According to r²SCAN+rVV10, a parallel bilayer of BN midway between Ab Bc and Ab Ca stacking (under a vertical pressure of 4 GPa, sites lettered from the bottom, anions in capitals) (remark: not checked against measurements) has an energy (enthalpy) relative to Ab Bc stacking of 9.29 meV per unit cell and an interlayer spacing between the facing atomic planes of 3.082 Å.